DFT-PBE predicts that a neutral Ge monovacancy (VGe) (site 2 of 5) in trigonal Si2Ge5C [P3m1] (32-atom supercell) has a density of states within about 0.4 eV of the Fermi energy of 0.229 states/eV per atom. PET-OMAD-S (machine-learned potential) predicts that the theta-Al2Cu (100) surface [I4/mcm] (film 6.0 angstroms in thickness) has an E_surf of 1.43 J m⁻². PBE0@PBE predicts that the trigonal Ga2AlP2As (11-20) surface [P3m1] (film 9.8 angstroms in thickness) has a calculated band gap of 2.15 eV. DFT-PBEsol gives the (100) surface of HgSO4 [Pmn21] (9.8 Å film) an average nearest-neighbor distance ⟨d_NN⟩ of 1.613 Å, a separation of the film's two opposite outermost atomic planes of 8.872 Å and a shortest interatomic distance of 1.475 Å. DFT (LDA) gives a neutral Al interstitial (Al_{i}) in trigonal In5AlAs6 [P3m1] (supercell size: 36 atoms, reference: pure elements) a defect formation enthalpy ΔH_f of 2.29 eV. DFT-PBE predicts that a neutral Sn monovacancy (VSn) (site 2 of 2) in orthorhombic SnO2 (tin(IV) oxide) [Cmmm] (biaxially strained by -2.4% in the (110) plane, supercell of 24 atoms, oxygen-rich) (remark: doubtful) has a defect formation enthalpy ΔH_f of 6.76 eV. DFT-PBEsol gives the (100) surface of In5P2As2Sb [I-4m2] (6.5 Å film) an average nearest-neighbor distance ⟨d_NN⟩ of 2.602 Å, a separation of the film's two opposite outermost atomic planes of 5.194 Å and a shortest interatomic distance of 2.542 Å. DFT-PBEsol predicts that monoclinic ZnGeO3 (zinc metagermanate) [C2/m] has a formation enthalpy of -1.58 eV per atom. DFT (LDA) predicts that a neutral Si-on-Sn antisite (site 3 of 3) in SiSn [Imm2] (30-atom cell, Sn-rich) has a defect formation enthalpy ΔH_f of -0.34 eV. MACE-MPA-0 (machine-learned potential) gives orthorhombic IrNiSi2 [Pmn21] a G_Hill of 86.69 GPa, an E_Hill of 225.9 GPa, a ν_H of 0.303, a longitudinal wave speed c_L in a polycrystal of 5.688 km/s, a speed of sound (shear waves, polycrystal) of 3.024 km/s and a θ_D^el of 423.0 K. PET-OMat-S (machine-learned potential) predicts that CoCuGe2 [Pmn21] has a bulk modulus B_0 of 120 GPa. DFT (r2SCAN) predicts that monoclinic HfPtS2Se2 [Pm] has a calculated lowest direct bandgap of 0.966 eV. DFT-PBE predicts that trigonal TiCr2Mo3N6 [P-31m] has a formation enthalpy of -0.65 eV per atom. DFT-PBE predicts that monoclinic PtPdSi2 [P21/m] has a shortest interatomic distance of 2.445 Å. DFT-PBE predicts that the monoclinic SnSiGe (010) surface [Cm] (slab thickness 8.4 Å, H-passivated) has a slab thickness between the outermost non-H nuclei of 6.421 Å and a shortest distance between non-H atoms of 2.405 Å. hybrid DFT (HSE06) predicts that a (100)-oriented surface of tetragonal LaCuOSe (lanthanum copper oxyselenide) [P4/nmm] (film 4.0 angstroms in thickness) has a calculated lowest direct bandgap of 2.082 eV. Experimentally, bulk LaCuOSe (P4/nmm) has a band gap of 2.8 eV (direct). DFT (r2SCAN) predicts that the wurtzite cadmium monosulfide (10-10) surface [P63mc] (film 7.3 angstroms in thickness) has an ionization potential of 6.21 eV. Experiment gives CdS (P63mc) an ionisation energy of 7.21 eV. PBE0@PBE gives trigonal ordered In0.5Ga0.5S [P-3m1] a calculated lowest direct bandgap of 2.489 eV. DFT (LDA) gives a freestanding sheet of trigonal MoSSe [P-3m1] (1 ML) (remark: doubtful: it includes the strain energy of another functional's geometry) a formation enthalpy of -0.86 eV per atom. PET-OMat-S (machine-learned potential) gives triclinic MgZn3Ge2Si2N8 [P1] a G_Hill of 101.7 GPa, an E_Hill of 254.7 GPa, a maximum zone-centre phonon frequency ω_max of the modelled cell of 872.8 cm-1, an energy relative to the composition-weighted average of Zn2GeSiN4 and Mg2GeSiN4 in their P21 forms of -2.212 meV atom⁻¹, a ν_H of 0.252 and a longitudinal wave speed c_L in a polycrystal of 7.880 km/s. PBE+D3(BJ) predicts that a sheet of PtSTe [P3m1] (2 layers) has an average nearest-neighbor distance ⟨d_NN⟩ of 2.530 Å, a distance between the outermost atomic planes of 7.469 Å and an average interlayer spacing of 4.826 Å. DFT-PBEsol predicts that LuAl3O6 [R3] has a length of lattice vector a of 4.986 Å and a c-axis length of 13.21 Å. HSE06@PBE predicts that the ilmenite-type magnesium metastannate (0001) surface (film 4.7 angstroms in thickness) has an electron affinity (EA) of 2.16 eV. PET-OMAD-S (machine-learned potential) predicts that Mg4CdS5 [I-4m2] (remark: without LO-TO splitting) has a highest phonon wavenumber at q = 0 (without LO–TO splitting) of 398 cm-1. DFT-PBE gives a neutral O monovacancy (VO) in orthorhombic CdO (cadmium monoxide) [Imm2] (biaxially strained by -1% in the (110) plane, supercell of 32 atoms, oxygen-rich) (remark: doubtful: it includes the strain energy of another functional's geometry) a defect formation enthalpy ΔH_f of 2.09 eV. hybrid DFT (HSE06) predicts that the wurtzite aluminum monophosphide (10-10) surface [P63mc] (film 16.7 angstroms in thickness) has an ionization potential of 6.15 eV. DFT-PBE predicts that the orthorhombic ordered Ga0.6Al0.4Sb (100) surface [Imm2] (film 4.3 angstroms in thickness) has an ionization potential of 4.73 eV. r2SCAN+D3(BJ) predicts that a freestanding sheet of rhombohedral Sb2SeTe2 [R3m] (thickness of 2 layers) has an average nearest-neighbor distance ⟨d_NN⟩ of 2.949 Å, a distance between the outermost atomic planes of 17.33 Å and an average interlayer spacing of 10.09 Å. PW91 gives orthorhombic PtPdGeSi [Pmc21] a calculated band gap of 0.00 eV. DFT (LDA) predicts that rhombohedral ScGeBiTe4 [R3m] has a hole effective mass m_h* harmonically averaged over directions of 0.192 mₑ, a G_Hill of 27.09 GPa, an E_Hill of 67.35 GPa, a C11 of 84.92 GPa and a C12 of 23.06 GPa. DFT-PBEsol predicts that cubic ordered Zn0.25Cd0.75O [Pm-3m] has a density of states within about 0.4 eV of the Fermi energy of 0.221 states/eV per atom, a G_Hill of 51.11 GPa, an E_Hill of 137.9 GPa, a ν_H of 0.349, a longitudinal wave speed c_L in a polycrystal of 5.279 km/s and a speed of sound (shear waves, polycrystal) of 2.541 km/s. DFT-PBEsol gives the delta′-dititanium nitride (110) surface (film 5.8 angstroms in thickness) a density of states within about 0.2 eV of the Fermi energy of 0.973 states/eV per atom.